Computed values

RbIF, film, in (101) orientation,, thickness: approx. 8 Å, indexing: ordered cell by optB88-vdW -> electron affinity χ 2.64 eV
monoclinic AgH3NBr(010) surface [P2_1/m], 14.8 Å thick by PET-OMat-S (machine-learned potential) -> E_surf 0.07 J/m2
monoclinic intermetallic Ta2Pt4Ni3(001) surface [C2/m], 7.5 Å thick by PBEsol -> density of states within about 0.2 eV of the Fermi energy 0.985 states/eV per atom
rhombohedral Li2PbGeCl6 [R3], Ga substitutional on Ge (GaGe), 1/4 substitution by r2SCAN -> unit-cell edge length a 6.860 Å, unit-cell edge length c 18.21 Å, average distance from the dopant site to its 3 nearest neighbors 2.365 Å, ΔV/V (per-atom volumes) -0.403 %
trigonal calcium lead iodide Ca2PbI6 [P-31m], 2D sheet, 2 ML by LDA -> electron affinity χ 3.34 eV
hexagonal yttrium platinum germanide YPt2Ge [P6_3/mmc] by HSE06 -> density of states within about 0.4 eV of the Fermi energy 0.287 states/eV per atom
orthorhombic YGeBi [Cmcm], neutral Y antisite on the Bi site (YBi), vs. pure elements, 30 atoms/cell by PBEsol (remark: doubtful) -> defect formation energy -0.04 eV
trigonal InSbSSe2 [P3m1] by PET-OMat-S+D3(BJ) (machine-learned potential) -> bulk elastic modulus 39 GPa
BaMnP2Se8 [P-3], Si substituting for P, 1 in 6 by Hartree-Fock (remark: doubtful) -> calculated largest energy gap near the Fermi level 4.732 eV, calculated occupied-unoccupied gap 4.732 eV
rhombohedral intermetallic La2PtPd [R-3m] by HISS -> density of states within about 0.2 eV of the Fermi energy 0.494 states/eV per atom, mean Fermi velocity ⟨vF⟩ 5.828 10⁵ m/s
monoclinic ordered In0.4Al0.6P [Cm], neutral vacant P site (VP) (site 3 of 5), 30-atom simulation cell by RS-DDH -> calculated largest energy gap near the Fermi level 0.833 eV, calculated occupied-unoccupied gap 0.518 eV, net spin magnetic moment per cell 1 μ_B, largest on-site spin moment 0.132 μ_B
tetragonal tungsten vanadium oxide WVO4 [P-42_1m] by MACE-MPA-0 (machine-learned potential) (remark: doubtful: it relaxed to a cell whose proportions differ from the given one's by over 8%) -> bulk elastic modulus 183 GPa
monoclinic YAgSSe(001) surface [P2_1], 13.0 Å thick by N12-SX -> electron affinity χ 3.89 eV
tetragonal ordered Ga0.6Al0.4As(100) surface [I-4m2], 8.0 Å thick by LDA -> ionization potential (IP) 5.26 eV
tetragonal ordered Sc0.5In0.25Al0.25N [P4mm], Ca substitutional on Sc (CaSc) (site 2 of 2), 1/8 substitution by AK13 (remark: doubtful: the moment doesn't fit the electron count, so bands are partly filled on this k-mesh) -> net spin magnetic moment per cell 0.750 μ_B, largest on-site spin moment 0.099 μ_B
intermetallic Fe2CoPt3, film, in (010) orientation,, film thickness ca. 11 Å, Miller indices {110} in the underlying tetragonal lattice, Mn substitution at the outermost Fe positions by HSE06 -> magnetic moment 1.75 μ_B/atom
monoclinic intermetallic CaMg3Zn [P2_1/m] by OFR2 -> density of states within about 0.2 eV of the Fermi energy 0.507 states/eV per atom
tetragonal Y5P4S(100) surface [I4/m], 8.8 Å thick by TASK -> work function φ 2.72 eV
monoclinic yttrium scandium aluminum nitride YSc4AlN6 [Pm], neutral vacant Sc site (VSc) (site 2 of 4), vs. pure elements, 24 atoms/cell by rVV10 (remark: doubtful: it includes the strain energy of another functional's geometry) -> defect formation energy 8.70 eV
rhombohedral hafnium indium nitride Hf2InN(11-20) surface [R3m], 8.0 Å thick by HSE06 (remark: doubtful: it includes the strain energy of another functional's geometry) -> E_surf 1.85 J/m2
hexagonal intermetallic Ti4Al3(0001) surface [P6_3/m], 11.2 Å thick by LDA (remark: doubtful: it includes the strain energy of another functional's geometry) -> E_surf 2.00 J/m2
Sr3CaO4 [Pm-3m], N substituting for O (next to 6 Sr), 1 in 16 by PBEsol -> net spin magnetic moment per cell 1 μ_B, largest on-site spin moment 0.740 μ_B
TiTe [Pnma] by PBEsol -> density of states within about 0.4 eV of the Fermi energy 0.734 states/eV per atom
tetragonal La5CS4 [I4/m] by r2SCAN -> density of states within about 0.2 eV of the Fermi energy 0.426 states/eV per atom
orthorhombic V2W2CN3 [Fmm2], O substitutional on N (O_N) (next to 4 V and 2 W), 1/9 substitution by LDA (remark: doubtful: it includes the strain energy of another functional's geometry) -> ΔE_sub -0.30 eV
monoclinic bismuth indium selenide BiIn3Se6 [P2_1/m] by PBEsol (remark: without LO-TO splitting) -> highest optical phonon frequency at Γ 215 cm-1
hexagonal intermetallic Ti2PtAl3 [P6_3/mmc] by EAM (force field) (remark: doubtful: it relaxed to a cell whose proportions differ from the given one's by over 8%) -> second-order elastic constant C44 17.43 GPa, maximum phonon frequency at Γ (simulation cell) 422.6 cm-1, VRH Poisson's ratio 0.400, isotropic aggregate VP 4.533 km s⁻¹, polycrystalline shear wave velocity 1.853 km s⁻¹, elastic Debye temperature θD 244.9 K
rhombohedral Ti6CSb [R-3], As substitutional on Sb (AsSb), 1/4 substitution by r2SCAN -> ΔE_sub -0.31 eV
hexagonal intermetallic Th5Pb3 [P6_3/mcm] by r²SCAN+SOC -> density of states within about 0.4 eV of the Fermi energy 0.785 states/eV per atom
triclinic CrZnSF5 [P1], Al substitutional on Zn (AlZn) (4-fold site), 1/4 substitution by PBEsol -> ΔE_sub -3.46 eV
cubic Na6TeSeH2 [Fm-3m] by MACE-MPA-0 (machine-learned potential) -> polycrystalline shear wave velocity 2.588 km s⁻¹, elastic Debye temperature θD 311.6 K
La2Rh [R-3m], (11-20) surface, 4.2 Å film by r²SCAN+SOC -> work function φ 2.79 eV